Simulation summary

Hf₂SnSe₆ (C2/m, monoclinic), atomically thin sheet, 2-layer slab
functional: mBEEF
CBM depth below vacuum: 5.55 eV

Cs4BeP2 (R-3m), (11-20) surface, 12.0 Å film
functional: HSE06
CBM depth below vacuum: 1.34 eV

(11-20) AgCuF₆ surface (R-3, rhombohedral), film 7.9 angstroms in thickness
functional: PBEsol
CBM depth below vacuum: 8.81 eV

(100) NaMg₂InSe₄ surface (I-42m, tetragonal), film 15.6 angstroms in thickness
functional: PBEsol
CBM depth below vacuum: 4.34 eV

(100) Cs₂TeCl₄Br₂ surface (I4/mmm, tetragonal), film 15.1 angstroms in thickness
functional: HSE06
CBM depth below vacuum: 3.54 eV

GeP (R-3m), sheet, 3 layers
functional: r²SCAN+D3(BJ)
CBM depth below vacuum: 4.73 eV

(100) Cs₂ZrCl₄Br₂ surface (C2/m, monoclinic), film 12.8 angstroms in thickness
functional: HSE06
CBM depth below vacuum: 2.43 eV

Ba2HgAsBi (Cmc21), (110) surface, 9.2 Å film
functional: r2SCAN
CBM depth below vacuum: 1.84 eV